Computed values

We ran harmonic transition-state theory on RPBE//rev-vdW-DF2 on the reaction CH3OH* → CH2OH* + H* on Ru(10-15) precovered with 8.9 CO per nm² (1.35 nm² cell) (remark: the barrier may be too high, as the path starts above the reactants' lowest state; the layer rearranges into a higher form than its reference, and a lower one may exist; the search may have missed a lower arrangement of the layer; the reactant is unbound in this method, so this means little) and found that its log10 of the forward rate constant in s⁻¹ (200 °C) is 4.0, its log10 of the forward rate constant in s⁻¹ (300 °C) is 5.5 and its log10 of the forward rate constant in s⁻¹ (400 °C) is 6.6.
When CH<sub>3</sub>C(O)<sub>2</sub>CHC(C)O* dissociation into CH<sub>3</sub>C(O)<sub>2</sub>CHCO* and C* on Ir(100) is calculated with harmonic transition-state theory on r2SCAN+rVV10//rev-vdW-DF2 (remark: the same calculation in rev-vdW-DF2 missed its lab check on barriers), the log10 of the forward rate constant in s⁻¹ (200 °C) is 2.8, the log10 of the forward rate constant in s⁻¹ (300 °C) is 4.8, the log10 of the forward rate constant in s⁻¹ (400 °C) is 6.1 and the log10 of the backward rate constant in s⁻¹ (300 °C, per site at unit coverages) is -3.4.